Calculated properties

Compound  Space group  Case  Functional  Remark  Result
zincblende indium(III) antimonide  F-43m, #216  Be replacing In (Be_In), under the most favourable growth conditions for the dopant, Δμ_Be = 0 eV and Δμ_In = -0.41 eV relative to the elemental phases  r2SCAN+rVV10 with HSE06 band edges + a hydrogenic model with r2SCAN's band mass  an unsure finite-size correction; not checked against measurements  E_f(q = 0, EF = E_VBM) 0.70 eV
reaction Ru(CH2CHCHCH2)(PhEt)* → Ru(CH2CHCHCH)(PhEt)* + H* on Ru(0001)  -  PhEt: ethylbenzene  harmonic transition-state theory on optB88-vdW//rev-vdW-DF2  the same calculation in rev-vdW-DF2 missed its lab check on barriers  log10 of the reverse reaction rate per site in s⁻¹ at unit coverages and 300 °C 2.4
amorphous In-Ga-Zn oxide (In:Ga:Zn = 1:4:1)  -  O vacancy holding one H (charge 0; as H on metal; the missing O was bonded to 3 Ga and 1 Zn; nearest metals Ga at 1.7 Å, Ga at 1.9 Å, Ga at 2.5 Å, Zn at 2.7 Å and Ga at 3.6 Å)  HSE06  not checked against measurements; a learned potential made the glass; it may ionize in a larger cell  ΔE vs. the mean of the q+1 and q−1 charge states (state q never stable if ΔE > 0) 1.18 eV
HfO2 on SiO2/Si(001)  -  Si atom (bonded to 1 B at 2.05 Å and 3 Si at 2.38 to 2.39 Å; bonded to the added B; 1.7 Å into the Si from the Si/SiO2 interface at the channel's upper face) at a Si dangling bond (backed by two Si and one O) with B in place of the Si (charge 0; 1.0 Å into the Si from the Si/SiO2 interface at the channel's upper face) in a stack  HSE06 ΔSCF  atoms' shifts narrowly missed their lab check; one small model of the interface; the frozen core made Si's shifts 12% too large in test molecules  ΔBE(Si 2p) vs. the interior mean of defect-free Si -0.14 eV
Ir(hfac)(CO)* dissociation to Ir(CO)* + hfac* on the (100) facet of iridium  -  hfac: hexafluoroacetylacetonate  optB88-vdW//rev-vdW-DF2  this method puts whole depositions too far uphill; a bond is so stretched that an adsorbate may be little more than its pieces  ΔEr (each adsorbed species calculated separately) -0.09 eV
HfO2(-111) (monoclinic, clean surface)  -  C atom (in CF; bonded to F, and to O and Hf of the surface) of reacted CF2 (split into CF (on Hf and O) and F (on Hf)), surface concentration Γ = 0.76 nm⁻²  r2SCAN on r2SCAN+rVV10 geometries  other products may be lower  Bader atomic charge q(C) in the electronic ground state 1.23 e
monoclinic gallia  -  H-Be pair (H_i–Be_Ga), charge +1, spin 1/2, on the Ga site with 4 O at a mean 1.84 Å, about C1 symmetry, nucleus: Ga with 6 O at 1.91 to 2.11 Å, 2.11 Å from the atom with the most spin  HSE06  the isotropic part lacks core polarization  smallest-magnitude principal value of the ⁶⁹Ga hyperfine tensor -33.7 MHz; ⁶⁹Ga principal hyperfine coupling constant (second largest in magnitude) -34.0 MHz; ⁶⁹Ga principal hyperfine coupling constant (largest in magnitude) -35.0 MHz
gaseous AlMe(nBu)  -  name: butyl(methyl)aluminium  binary-encounter-Bethe (BEB) theory on G0W0 levels//ωB97X-D3(BJ)  this method missed its lab check  maximum of the total ionization cross section σ_ion(E) for electron collisions 19.1 Å²
Si0.5Ge0.5(100) with OH bound to the Si and H bound to the Ge of every dimer, alternately on either side of the row  -  recoil ejection of GeH from the surface, GeH kicked collectively along the outward normal, 2 Ge–Ge + 1 Ge–Si bonds to the surface, Ge depth 2.09 Å below the top atom, cell area 1.22 nm², 0 K  PBEsol on r2SCAN geometries  not checked against measurements  frozen-fragment dissociation energy for loss of neutral GeH 5.81 eV
Ge–O bond scission in Ge(OH)3-OGe(OH)3, a molecular model of GeO2, via acidic hydrolysis with H3O⁺ in water  -  2 extra explicit H2O, [etchant] = 1 M, associative pathway  ωB97M-V/C-PCM//B3LYP-D4  this method missed its lab check; probably too high, as the hydronium must stay beside the bond  Gibbs energy of activation at 25 °C taken as the largest increase from the reactants or any preceding minimum 43.9 kJ mol⁻¹; log10 of the Eyring rate constant per bond (s⁻¹) at 25 °C and 1 M etchant 5.1
bimolecular gas-phase abstraction step NH2 + RhH(PF3)4 → NH3 + Rh(PF3)4  -  -  collision theory for hard spheres 5 Å across  not checked against measurements; no saddle was found, and the real rate may be far lower  base-10 logarithm of an upper limit to the limiting high-pressure rate constant k∞ in cm³ molecule⁻¹ s⁻¹ at 100 °C -9.3; base-10 logarithm of an upper limit to the limiting high-pressure rate constant k∞ in cm³ molecule⁻¹ s⁻¹ at 200 °C -9.2; base-10 logarithm of an upper limit to the limiting high-pressure rate constant k∞ in cm³ molecule⁻¹ s⁻¹ at 300 °C -9.2; base-10 logarithm of an upper limit to the limiting high-pressure rate constant k∞ in cm³ molecule⁻¹ s⁻¹ at 400 °C -9.1
gaseous Y(OMe)3  -  name: trimethoxoyttrium  binary-encounter-Bethe (BEB) theory on G0W0 levels//ωB97X-D3(BJ)  not checked against measurements  k_ion (Maxwellian electrons, kBT = 2 eV) 5.7e-16 m³/s; k_ion (Maxwellian electrons, kBT = 3 eV) 4.4e-15 m³/s; k_ion (Maxwellian electrons, kBT = 5 eV) 2.7e-14 m³/s; k_ion (Maxwellian electrons, kBT = 10 eV) 1.4e-13 m³/s